Calculations on the gas-phase dissociative electron attachment e⁻ + HfF3(NMe2) → HfF2(NMe2)⁻ + F with PBE0-D3(BJ)//ωB97X-D3(BJ) (remark: not checked against measurements) yield a reaction threshold energy from thermochemistry at 0 K of 6.06 eV.
Calculations on electron-impact dissociative attachment of SiH<sub>2</sub>Cl<sub>2</sub> gas forming SiHCl<sub>2</sub> and H⁻ with ωB97M-V//ωB97X-D3(BJ) (remark: not checked against measurements) yield a reaction threshold energy from thermochemistry at 0 K of 3.14 eV.
Calculations on the gas-phase dissociative ionization e⁻ + AlMe2(GeH3) → AlMe(GeH3) + CH3⁺ + 2 e⁻ with PBE0-D3(BJ)//ωB97X-D3(BJ) (remark: not checked against measurements) yield a reaction threshold energy from thermochemistry at 0 K of 13.30 eV.
With PBE0-D3(BJ)//ωB97X-D3(BJ), we obtain for the F⁻ + CH<sub>2</sub>⁺ ion-pair channel of gas-phase CH<sub>2</sub>F under electron impact (remark: not checked against measurements) a reaction threshold energy from thermochemistry at 0 K of 12.38 eV.